With PBEsol, we obtain for the (0 0 1) cubic NpSb surface (space group Fm-3m) (12.2 Å film) a workfunction of 4.26 eV. With PBEsol, we obtain for the (1 1 0) tetragonal Ti5Mn4Cu surface (space group P4/mmm) (6.3 Å film) (remark: doubtful) a workfunction of 4.51 eV. With PBEsol, we obtain for the (1 1 0) cubic YbHg surface (space group Pm-3m) (15.6 Å film) a workfunction of 3.37 eV. With LDA, we obtain for the (100) surface of BaMg2Ge2 (space group I4/mmm) (9.2 Å film) a workfunction of 2.75 eV. Calculations on the (0 0 1) tetragonal TiGa surface (space group I4_1/amd) (4.8 Å film) with LDA yield a workfunction of 4.23 eV. Calculations on the (1 1 0) tetragonal Ni2GaSi surface (space group P4/mmm) (5.9 Å film) with MS-PBEl yield a workfunction of 4.75 eV. Calculations on the (1 1 0) tetragonal Ti2CoGa surface (space group P4/mmm) (9.8 Å film) with r²SCAN+rVV10 yield a workfunction of 4.28 eV. With r2SCAN, we obtain for the (1 0 1) tetragonal Fe8Sn surface (space group I4/mmm) (12.9 Å film) a workfunction of 3.86 eV.